Computed values

crystalline Hf3MoN4 on amorphous HfSiO4 with 2 O/nm² between them | r2SCAN meta-GGA (remark: a learned potential made the glass) | metal work function after separation from the dielectric 4.519 eV | unrelaxed work of separation 3.114 J m-2
ZrO₂ covered by crystalline Be, interfacial oxygen 7 nm⁻² | r2SCAN meta-GGA (remark: a learned potential made the glass) | metal work function after separation from the dielectric 3.849 eV | unrelaxed work of separation 3.743 J m-2
Tl on amorphous HfSiO4 | r2SCAN meta-GGA (remark: a learned potential made the glass) | metal work function after separation from the dielectric 3.488 eV | unrelaxed work of separation 0.185 J m-2
ZrO₂ covered by largely disordered AuLu, interfacial oxygen 2 nm⁻² | r2SCAN meta-GGA (remark: a learned potential made the glass) | metal work function after separation from the dielectric 3.493 eV | unrelaxed work of separation 4.168 J m-2
ZrO₂ covered by crystalline Os₃Cu, interfacial oxygen 7 nm⁻² | r2SCAN meta-GGA (remark: a learned potential made the glass) | metal work function after separation from the dielectric 6.178 eV | unrelaxed work of separation 1.657 J m-2
Al₂O₃ covered by BaCr | r2SCAN meta-GGA (remark: a learned potential made the glass) | metal work function after separation from the dielectric 2.303 eV | unrelaxed work of separation 2.012 J m-2
Al₂O₃ covered by crystalline Zr₃VN₄, interfacial oxygen 7 nm⁻² | r2SCAN meta-GGA (remark: a learned potential made the glass) | metal work function after separation from the dielectric 4.494 eV
Ni3Hf on amorphous ZrO2 | r2SCAN meta-GGA (remark: a learned potential made the glass) | metal work function after separation from the dielectric 3.966 eV | unrelaxed work of separation 2.935 J m-2
crystalline Cu3Ni on amorphous HfO2 with 2 O/nm² between them | r2SCAN meta-GGA (remark: a learned potential made the glass) | metal work function after separation from the dielectric 5.749 eV | unrelaxed work of separation 1.903 J m-2
ZrO₂ covered by largely disordered Ru₃Ca, interfacial oxygen 2 nm⁻² | r2SCAN meta-GGA (remark: a learned potential made the glass) | metal work function after separation from the dielectric 3.340 eV | unrelaxed work of separation 3.741 J m-2
ZrO₂ covered by crystalline Zr₃TaN₄, interfacial oxygen 2 nm⁻² | r2SCAN meta-GGA (remark: a learned potential made the glass) | metal work function after separation from the dielectric 4.658 eV | unrelaxed work of separation 4.351 J m-2
Al₂O₃ covered by largely disordered Ag₃Ru, interfacial oxygen 7 nm⁻² | r2SCAN meta-GGA (remark: a learned potential made the glass) | metal work function after separation from the dielectric 5.201 eV
Sn3Rh on amorphous ZrO2 | r2SCAN meta-GGA (remark: a learned potential made the glass) | metal work function after separation from the dielectric 4.310 eV | unrelaxed work of separation 0.359 J m-2
Al₂O₃ covered by crystalline Nb₃Al | r2SCAN meta-GGA (remark: a learned potential made the glass) | metal work function after separation from the dielectric 4.289 eV | unrelaxed work of separation 2.470 J m-2
HfO₂ covered by crystalline W₃TaN₄ | r2SCAN meta-GGA (remark: a learned potential made the glass) | metal work function after separation from the dielectric 4.898 eV | unrelaxed work of separation 1.803 J m-2
HfSiO₄ covered by largely disordered CuTi, interfacial oxygen 4.5 nm⁻² | r2SCAN meta-GGA (remark: a learned potential made the glass) | metal work function after separation from the dielectric 3.806 eV
largely disordered MgPt on amorphous HfO2 | r2SCAN meta-GGA (remark: a learned potential made the glass) | metal work function after separation from the dielectric 3.703 eV | unrelaxed work of separation 3.533 J m-2
largely disordered Mo3La on amorphous HfSiO4 with 2 O/nm² between them | r2SCAN meta-GGA (remark: a learned potential made the glass) | metal work function after separation from the dielectric 2.802 eV | unrelaxed work of separation 3.567 J m-2
HfO₂ covered by Mo₃Si | r2SCAN meta-GGA (remark: a learned potential made the glass) | metal work function after separation from the dielectric 3.944 eV | unrelaxed work of separation 2.147 J m-2
Al₂O₃ covered by largely disordered NiPb, interfacial oxygen 2 nm⁻² | r2SCAN meta-GGA (remark: a learned potential made the glass) | metal work function after separation from the dielectric 4.167 eV | unrelaxed work of separation 1.021 J m-2
Al₂O₃ covered by crystalline Ir₃W, interfacial oxygen 7 nm⁻² | r2SCAN meta-GGA (remark: a learned potential made the glass) | metal work function after separation from the dielectric 6.224 eV | unrelaxed work of separation 1.582 J m-2
crystalline Zr3Mo on amorphous HfO2 with 2 O/nm² between them | r2SCAN meta-GGA (remark: a learned potential made the glass) | metal work function after separation from the dielectric 3.746 eV | unrelaxed work of separation 3.521 J m-2
HfO₂ covered by crystalline MoNi, interfacial oxygen 2 nm⁻² | r2SCAN meta-GGA (remark: a learned potential made the glass) | metal work function after separation from the dielectric 4.784 eV | unrelaxed work of separation 2.902 J m-2
HfO₂ covered by crystalline Pd, interfacial oxygen 2 nm⁻² | r2SCAN meta-GGA (remark: a learned potential made the glass) | metal work function after separation from the dielectric 5.878 eV | unrelaxed work of separation 1.720 J m-2
NiTa on amorphous HfO2 | r2SCAN meta-GGA (remark: a learned potential made the glass) | metal work function after separation from the dielectric 4.192 eV | unrelaxed work of separation 2.967 J m-2
Al₂O₃ covered by largely disordered W₃Y, interfacial oxygen 4.5 nm⁻² | r2SCAN meta-GGA (remark: a learned potential made the glass) | metal work function after separation from the dielectric 3.311 eV
HfO₂ covered by largely disordered Mo₃Sr, interfacial oxygen 7 nm⁻² | r2SCAN meta-GGA (remark: a learned potential made the glass) | metal work function after separation from the dielectric 3.101 eV
HfO₂ covered by crystalline Ti₃NbC₄ | r2SCAN meta-GGA (remark: a learned potential made the glass) | metal work function after separation from the dielectric 3.840 eV | unrelaxed work of separation 1.756 J m-2
crystalline Pt3Mo on amorphous Al2O3 with 7 O/nm² between them | r2SCAN meta-GGA (remark: a learned potential made the glass) | metal work function after separation from the dielectric 5.998 eV | unrelaxed work of separation 2.282 J m-2
crystalline TaWN2 on amorphous ZrO2 with 2 O/nm² between them | r2SCAN meta-GGA (remark: a learned potential made the glass) | metal work function after separation from the dielectric 5.650 eV | unrelaxed work of separation 1.992 J m-2
crystalline Cr3W on amorphous Al2O3 with 7 O/nm² between them | r2SCAN meta-GGA (remark: a learned potential made the glass) | metal work function after separation from the dielectric 5.263 eV | unrelaxed work of separation 1.518 J m-2
HfSiO₄ covered by AlSc | r2SCAN meta-GGA (remark: a learned potential made the glass) | metal work function after separation from the dielectric 2.984 eV | unrelaxed work of separation 2.255 J m-2